First-principles data

With RPBE//r²SCAN+rVV10, we obtain for the reaction H(g) + F* → HF(g) (abstraction by a radical) at a surface Ge atom on Ge(111) surface with F termination (slab model with a 1.25 nm² lateral cell) (remark: not checked against measurements) a reactant adsorption energy (negative if bound) of 0.02 eV, a ΔE_rxn from the separated reactants to the separated products of -1.57 eV, a reaction energy to the adsorbed product state, referenced to the separated reactants, before desorption of -1.66 eV and an energy of desorption of the gaseous product of 0.09 eV. Calculations on a P-on-Si substitution in zircon (ZrSiO4) (total spin moment of 1 μB in the -2 charge state and 0 μB in the -3 charge state, with a metastable structure in the -2 charge state) with r2SCAN meta-GGA (remark: it has rearranged away from the named sites; one charge is never the lowest (negative U); such values missed their lab check) yield an emission linewidth at 0 K for hole capture by the -3 charge state of 0.54 eV. Calculations on a Li-on-Ga substitution in monoclinic gallium oxide (charge -1, spin 1/2, on the Ga site with 4 O at a mean 1.84 Å, about Cs symmetry, nucleus: Ga with 6 O at 1.93 to 2.12 Å, 4.7 Å from the atom with the most spin, mean of 2 alike) with PBEsol on HSE06 geometries (remark: the isotropic part lacks core polarization) yield a gallium-69 contact hyperfine constant of -4.11 MHz and a dipolar hyperfine coupling T(⁶⁹Ga) (A∥ = A_iso + 2T) of 0.40 MHz. With r2SCAN meta-GGA, we obtain for one sulfur atom introduced into the amorphous TiSi structure (one supercell, lowest-energy site, neighbors Ti 2.39, Ti 2.41, Ti 2.45, Ti 2.46, Ti 2.46, Ti 2.48 Å) (remark: a most stable site has a host atom moved to another place, and a lower one may have been missed; a learned potential made the glass) a lowest of the three S vibrational frequencies with host atoms fixed of 270 1/cm, an intermediate of the three vibrational eigenfrequencies of the S atom in a static host of 312 1/cm and a highest of the three normal-mode frequencies of sulfur in a rigid host of 333 1/cm. Calculations on the etch step *Zn + *OH + HF(g) + NH3(g) → *Zn-F + H2O(g) + NH3(g) (HF turning OH into H2O, with NH3 as the proton's relay, with its F going to Zn) on amorphous InGaZnO4 with 6.9 OH per nm² (1.16 nm² cell) with HSE06-D3(BJ)//r²SCAN+rVV10 (remark: not checked against measurements; one patch of a glass that a learned potential made; the surface is metastable, as it has a lower form) yield a ΔEco-ads of the two molecules prior to reaction (negative means binding) of -1.43 eV, a ΔE_rxn (separated reactants → separated products) of 0.25 eV and a ΔE (separated reactants → separated products, best site) of -0.28 eV. Calculations on an In atom (bonded to 6 O at 2.09 to 2.35 Å) in amorphous In-Zn oxide (In:Zn = 2:1) (defect-free, quenched sample 5) with r2SCAN meta-GGA (remark: such values missed their lab check, which had only other elements; a learned potential made the glass) yield a C_Q (e²qQ/h) of ¹¹⁵In of 158 MHz and an EFG asymmetry parameter η of 0.88. Calculations on an O atom (bonded to 3 In and 1 Ga; 2.92 Å from the defect) at an O vacancy (charge +2; the missing O was bonded to 3 In and 1 Ga; nearest metals In at 2.1 Å, Ga at 2.4 Å, In at 2.5 Å, In at 2.7 Å and Ga at 3.3 Å) in amorphous In-Ga-O with In:Ga = 3:1 with r2SCAN meta-GGA (remark: not checked against measurements; a learned potential made the glass; without the cell's charged background, about 0.2 eV higher per unit of positive charge; with the core hole its sign may differ) yield an initial-state O 1s core-level shift (CLS) from the mean O binding energy in the defect-free film of 0.25 eV and a defect-induced initial-state shift in the O 1s binding energy of the same atom of 0.20 eV. With r2SCAN meta-GGA, we obtain for (111) cleavage with As replacing Si atoms at the fracture plane in Si (silicon) [Fd-3m] (3.9 As atoms/nm² (1 per 2 primitive surface cells), charge-neutral supercell, cleaved between atomic layers 2.36 Å apart) a maximum atomic moment m_max at a rigid cleavage opening of 0.65 Å of 0.11 μ_B, a maximum atomic moment m_max at a rigid cleavage opening of 0.9 Å of 0.18 μ_B, a maximum atomic moment m_max at a rigid cleavage opening of 1.4 Å of 0.23 μ_B, a maximum atomic moment m_max at a rigid cleavage opening of 2.2 Å of 0.26 μ_B and a maximum local magnetic moment at large rigid separation of 0.26 μ_B.